First-principles data

GaAl6As7 (I-4m2) was studied in PBEsol, where its mean atomic volume equals 22.9 Å³/atom.
Within PBE+D3(BJ), 1T-NbS$_{2}$ is found to have a minimum optical phonon frequency ω$_{min}$ at the Γ point (imaginary modes negative) of 231.3 1/cm.
Within PBEsol, orthorhombic Fe$_{3}$Co$_{2}$ (Fmmm, No. 69) (remark: doubtful) is found to have a DOS within ~0.2 eV of E$_{F}$ of 1.178 states/eV per atom.
Within LDA, monoclinic ScGaN$_{2}$ (Cm, No. 8) (remark: doubtful) is found to have an electron effective mass of 0.74 m_e.
monoclinic Ti$_{2}$SiGe (C2/m, No. 12) (-2.4% biaxial strain in the (010) plane) was studied in MACE-MPA-0 (machine-learned potential), where its mean atomic volume equals 15.0 Å³/atom.
Within WC, rock-salt YN (Fm$\bar{3}$m, No. 225) is found to have a K$_{0}$ of 175 GPa.
PdNi3Ge2Si2 (Pm) was studied in MACE-MPA-0 (machine-learned potential), where its K$_{0}$ equals 140 GPa.
Within PBEsol, WMo3N4 (P2/m) is found to have a formation energy of -0.55 eV/atom.